Calculated properties

Within DFT (PBEsol), the (010) surface of Pd5Au2Zn2 in C2/m (7.9 Å film) (remark: doubtful) is found to have a N(E) within ~0.2 eV of E$_F$ of 0.473 states/eV per atom.